With RPBE on rescaled r²SCAN geometries, we obtain for a freestanding 0.7-nm-thick (01$\bar{1}$1)-oriented thin film of NTa$_2$ (space group No. 164) (9 atomic layers thick, Ta surface and N subsurface layers on each side, 0.18 Å apart before relaxation) (remark: not checked against measurements) a per-atom excess energy E$_{exc}$ vs. bulk (0 K) of 0.385 eV/atom and an excess energy per unit nominal surface area at 0 K of 1.59 J/m^2. Calculations on a C atom (in C2H6N; bonded to 3 H and N; one of 2 alike) of reacted Sn(NMe2)4 (split into C6H18N3Sn (on Ge) and C2H6N (on Ge)) on Ge(100)-p(2×2) (clean, buckled dimers) (adsorbate coverage of 0.78 per nm²) with HSE06 ΔSCF on r²SCAN+rVV10 geometries (remark: its lab check passed, but had no case like this; other products may be lower) yield a C 1s BE (vs. E$_{vac}$ of the adsorbate-free surface, one-point calibration to experiment) of 289.83 eV. Calculations on one boron atom captured by a single vacancy in W (space group No. 223) (the lowest of the inequivalent W sites, equilibrium vacancy concentration, 1 bar each of B$_2$H$_6$ and H$_2$, compound formation suppressed) with r²SCAN+rVV10 on rescaled r²SCAN geometries (remark: not checked against measurements) yield a log10 of the boron solubility (atoms per host atom) at 100 °C of -25.7, a log10 of the boron solubility (atoms per host atom) at 400 °C of -11.5 and a log10 of the boron solubility (atoms per host atom) at 800 °C of -4.8. With HSE06 on r²SCAN geometries, we obtain for an O atom (bonded to 1 Ga and 3 Zn; 2.79 Å from the defect) at an O vacancy (charge 0; the missing O was bonded to 4 Zn; nearest metals Zn at 1.5 Å, Zn at 1.7 Å, Zn at 2.4 Å, Zn at 2.9 Å and Zn at 3.0 Å) in amorphous Ga-Zn oxide (Ga:Zn = 1:5) (remark: such values missed their lab check; a learned potential made the glass; includes a lasting rearrangement of the glass) a nuclear quadrupole coupling constant C_Q of ¹⁷O of -1.66 MHz. Calculations on the reaction Ga-O + H2O → Ga-OH + H-O of one molecule with one Ga-O bond in a-InGaZnO$_4$ (at a representative 1.84 Å Ga–O bond, with the attacked Ga coordinated by 4 O, and the leaving O by 2 Ga and 1 Zn at 115° and 122° to that bond) with transition-state theory on r²SCAN+rVV10 (remark: not checked against measurements; a learned potential made the glass; other bonds change too; the search is unsure in glasses with a metal; the attacked bond doesn't fully break; a higher saddle may lie on the way; no tunnelling or back reaction) yield a log10 of the reaction rate per bond in s⁻¹ at 400 °C, in equilibrium with the gas at 1 bar of -6.8 and a log10 of the reaction rate per bond in s⁻¹ at 900 °C, in equilibrium with the gas at 1 bar of -1.9. Calculations on interstitial hydrogen close to the interface of a-HfO$_2$ on 1L WS$_2$ (0.4 Å from interface 1 on the monolayer WS$_2$ side, q = +1: bonded to 1 O, q = -1: bonded to 1 Hf) with HSE06+D3(BJ) (remark: one site in one model; one charge is only metastable; this method missed its lab check; includes rebonding) yield a vertical trap level above E$_V$ of monolayer WS$_2$ for charge 0 to +1 of 0.46 eV, a lattice relaxation energy following the vertical 0 → +1 transition of 3.52 eV and a ΔQ (+1/0) of 5.7 amu^½ Å. With transition-state theory on HSE06-D3(BJ)//r²SCAN+rVV10 with a ωB97M-V cluster correction, we obtain for the reaction O-Cu(acac)* + N2H4 → O-Cu(NHNH2)* + Hacac (co-reactant's ligand exchange; following O-H* + Cu(acac)2 → O-Cu(acac)* + Hacac; the grafted Cu is bonded to one O of the surface) on α-cristobalite SiO$_2$(101) terminated by 4.9 non-geminal single silanol groups per nm² (cell cross-section 1.63 nm² parallel to the surface) (remark: r2SCAN+rVV10 missed its lab check on barriers; the products lie above the transition state) a log10 of the reaction rate per free site in s⁻¹ from the gas at 1 Torr and 300 °C of -4.0, a log10 of the reaction rate per free site in s⁻¹ from the gas at 1 Torr and 400 °C of -3.2, a base-10 logarithm of the rate constant (s⁻¹) at 100 °C, with the adsorbed state as the initial state of -12.7, a base-10 logarithm of the rate constant (s⁻¹) at 200 °C, with the adsorbed state as the initial state of -7.3, a base-10 logarithm of the rate constant (s⁻¹) at 300 °C, with the adsorbed state as the initial state of -3.7 and a base-10 logarithm of the rate constant (s⁻¹) at 400 °C, with the adsorbed state as the initial state of -1.2. Calculations on the gas-phase dissociative electron attachment e⁻ + In(NH2)(NHtBu)2 → In(NHtBu)2⁻ + NH2 with B2GP-PLYP-D3(BJ)//ωB97X-D3(BJ) (remark: not checked against measurements) yield a thermochemical threshold at 0 K of 1.05 eV. Calculations on R3m-structured InGaZnO$_4$ with 4.9×10²⁰ Ta atoms per cubic centimeter in place of 4% of its Ga atoms (periodically doped crystal, Ga and Zn segregated by layer, neutral dopants, cell held at the pristine r2SCAN size and shape, no spin-orbit interaction) with LAK on r²SCAN geometries (remark: not checked against measurements) yield a dopant-induced energy shift of the lowest-lying state split from the valence-band edge of -0.435 eV, a share of the valence-band-edge spectral weight in the lowest split level of 8 %, a doping-induced shift of the second-lowest sublevel of the split valence band edge of -0.002 eV and a weight of the second-lowest split VBM level in the spectral function of 89 %. With HISS, we obtain for a Si dangling bond backed by two Si and one Ge near the SiO$_2$/Si$_{0.75}$Ge$_{0.25}$(110) interface, with the Si$_{0.75}$Ge$_{0.25}$ strained to Si (0.8 Å into the Si0.75Ge0.25 from interface 2, total charge +1, reaction: Si-H → bare Si + H in a nearby bond) (remark: one path at one site in one model; an end point may not be fully relaxed; the products have a lower arrangement; the same calculation in HSE06 missed its lab check) a final-state energy relative to the neutral passivated site and a hole at the Si$_{0.75}$Ge$_{0.25}$ valence-band maximum of 1.77 eV. With r2SCAN, we obtain for CuI (space group No. 216) (under [100] uniaxial tensile stress) a small-strain Young's modulus of 25.8 GPa. With HSE06, we obtain for the Ga vacancy paired with N incorporated on the P sublattice in GaP (ground-state structure at each charge state q) (remark: not checked against measurements) a CTL (-2/-3) referenced to the valence band edge, cell volume changed hydrostatically by -1.5% of 1.066 eV, a CTL (-2/-3) referenced to the valence band edge, cell volume changed hydrostatically by +1.5% of 1.087 eV, a charge transition level ε(-2/-3) relative to the VBM at +2% biaxial strain in the (001) plane, most favorable defect orientation of 0.996 eV, a CTL (-2/-3) from the valence band edge at -1% strain, [110] uniaxial loading, most favourable orientation of 1.048 eV and a CTL (-2/-3) from the valence band edge at +1% strain, [110] uniaxial loading, most favourable orientation of 1.060 eV. With ωB97M-V/SMD//B3LYP-D4, we obtain for the aqueous oxidation of the Ge-Ge bond of GeH3-GeH3 (a cluster model of germanium) by peracetic acid with HF (concerted oxidation pathway, 3 extra explicit waters, 1 mol L⁻¹ pre-associated etchant) (remark: this method missed its lab check; probably too high, as this functional overestimates saddles with a long O-O bond) an electronic energy of the transition state relative to the separated reactants (2 Ge-O bonds form, Ge-Ge breaks, O-O breaks and H transfer) of 114.1 kJ/mol. With r²SCAN+rVV10, we obtain for a free-standing (001) film of 6 cation layers cut from monoclinic (P21/c) HfO2 (2×1 cell, bare, doped with 1 Mg for Hf and 1 O vacancy per 53 Å² cell, dopants in the middle layers) (remark: not checked against measurements) a Mg substitution energy, rocksalt MgO consumed and monoclinic HfO$_2$ produced of 2.175 eV per Mg and a magnitude of the dopant-induced change in the vacuum potential step across the slab of 0.62 eV. Calculations on the gas-phase protolysis Cu(iPr-amd) + (CH3)3CNH2 → Cu((CH3)3CNH) + HiPr-amd (HiPr-amd: N,N'-diisopropylacetamidine, iPr-amd: N,N'-diisopropylacetamidinate) with r²SCAN-D4//ωB97X-D3(BJ) (remark: the same calculation in ωB97M-V missed its lab check on transition metals' reaction enthalpies) yield an enthalpy of reaction at 298 K of 58.8 kJ mol⁻¹. Calculations on a Cl atom (bonded to Ti of the surface; Cl-surface Ti 2.31 Å; one of 2 alike) of reacted GeCl4 (split into Ge (on Si) and 4 × Cl (on Ti)) on bare C54-TiSi2(001) (coverage 0.64 per nm²) with r²SCAN ΔSCF on r²SCAN+rVV10 geometries (remark: not checked against measurements; the thin slab distorts; the surface is metastable, as it has a lower form; other products may be lower) yield a BE(Cl 2p3/2) + Φ(adsorbate-free surface) − BE(Cl 2p3/2, Cl bonded to Ge in GeCl$_4$ gas) of -4.50 eV, a Cl 2p3/2 BE shift, initial-state part (adsorbate-free surface WF added, reference: Cl bonded to Ge in gas-phase GeCl$_4$) of -1.64 eV and an electronic relaxation part of the work-function-corrected chlorine 2p3/2 XPS shift vs. Cl attached to Ge in GeCl$_4$ vapour (Φ of the adsorbate-free surface added) of -2.86 eV. Calculations on an O atom (bonded to 3 In; 2.38 Å from the defect) at an O vacancy with one H 2.3 Å away (charge -1; as H on metal; the missing O was bonded to 3 In; the metals nearest to the vacant site are In at 1.5 Å, In at 1.9 Å, In at 2.3 Å, In at 3.1 Å and In at 3.5 Å) in amorphous 10:1:1 indium-gallium-zinc oxide with r2SCAN (remark: not checked against measurements; a learned potential made the glass; it may ionize in a larger cell; metals trap two of the electrons, and in HSE06 such forms are almost never as stable as charge +1; without the cell's charged background, about 0.2 eV higher per unit of positive charge; with the core hole its sign may differ) yield an initial-state O 1s core-level binding energy shift relative to the O average in the defect-free film of -0.04 eV and an initial-state contribution to the O 1s binding energy shift, referenced to the same atom with no defect present of -0.30 eV. With r²SCAN on HSE06 geometries, we obtain for a N substitutional paired with a B substitutional in diamond (C) (charge -1, spin 1/2, about Cs symmetry, nucleus: C with 4 C at 1.53 to 1.55 Å, 2.36 Å from the atom with the most spin, mean of 2 alike) a Voronoi spin population of the atom of 0.028 electrons. With HSE06 on r²SCAN geometries, we obtain for wurtzite CdS (P63mc) with Br on 2.78% of the S sites (5.5×10²⁰ cm⁻³) (periodic array of neutral dopants, at the undoped r2SCAN+rVV10 lattice, no spin-orbit coupling) (remark: not checked against measurements) an ε$_F$ − ε$_c$ of 0.962 eV. Calculations on Si$_2$H$_6$ on the Si-terminated (10$\bar{1}$2) surface of NbSi$_2$ precovered with 9.1 Cl/nm² (1.53 nm² of surface per periodic cell) with RPBE//rev-vdW-DF2 (remark: the same calculation in rev-vdW-DF2 missed its lab check on clean surfaces; the surface itself rearranges; the layer rearranges into a lower form than its reference; an adsorbed state may be short-lived; it may split as it lands; the layer has a lower arrangement that the search missed; the search may have missed a lower arrangement of the layer; may include a further rebuilding of the surface) yield an E$_{ads}$ (negative if bound) of 0.22 eV. Calculations on a Ga atom (bonded to 5 O at 1.84 to 2.16 Å) in a-InGaO (In:Ga = 2:1) (defect-free quenched configuration #3) with r²SCAN with semicore states (remark: such values missed their lab check; a learned potential made the glass) yield a ⁷¹Ga quadrupolar coupling constant C_Q of -28.7 MHz. With r²SCAN+rVV10, we obtain for the reaction Sn-O + H2 → Sn-H + H-O of one molecule with one Sn-O bond in a-ZnSnO$_3$ (one bond selected for low product energy, r = 1.96 Å, CN(attacked Sn) = 5 O, CN(leaving O) = 1 Sn + 2 Zn, angles to the bond at the leaving atom 110° and 112°) (remark: a learned potential made the glass) a computed supercell bandgap at the Γ point prior to insertion of the molecule of 1.22 eV and a computed supercell band gap at Γ with the unreacted molecule nearby of 1.28 eV. With r²SCAN ΔSCF on r²SCAN+rVV10 geometries, we obtain for a surface Zn atom (bonded to 3 O, and to 3 F of the adsorbate; 1.5 Å below the adsorbate-free surface's top heavy atom) beside reacted MoF6 (turned into F6MoO (with O from the slab, on Zn)) on wurtzite ZnO(10$\bar{1}$0) hydroxylated to 3.0 terminal and 3.0 bridging OH plus 3.0 adsorbed H$_2$O per nm² (adsorbate coverage of 0.75 per nm²) (remark: its lab check passed, but had no case like this; other products may be lower) a Zn 2p3/2 relative binding energy (substrate line set to zero) of 0.26 eV, a Zn 2p3/2 BE shift from the substrate line (initial-state part only) of -0.34 eV and a final-state component of the Zn 2p3/2 CLS (referenced to the substrate line) of 0.60 eV. Calculations on a surface F atom (bonded to 2 Hf; 1.4 Å below the adsorbate-free surface's top heavy atom) beside intact adsorbed Ta(NMe2)5 on fluorinated monoclinic HfO$_2$($\bar{1}$11) surface (18.3 F/nm²) (adsorbate coverage of 0.76 per nm²) with PBEsol ΔSCF on r²SCAN+rVV10 geometries (remark: its lab check passed, but had no case like this; the surface is metastable, as it has a lower form; a bond of the surface opens) yield a F 1s BE (vs. E$_{vac}$ of the adsorbate-free surface, one-point calibration to experiment) of 692.90 eV.